Calculated properties

Sr5Si3 on Si(110), with segregated B
functional: r2SCAN with HSE06 band edges
remark: this method failed its lab check
n-type barrier height: 0.63 eV
p-type barrier height: 0.49 eV

orthorhombic thallium(III) fluoride (101) with a L21 Co2FeAl(111) overlayer
functional: r2SCAN+rVV10 with HSE06 band edges
remark: this method failed a lab check: a barrier's change between two metals on one substrate
n-type barrier height: -0.83 eV
p-type barrier height: 4.07 eV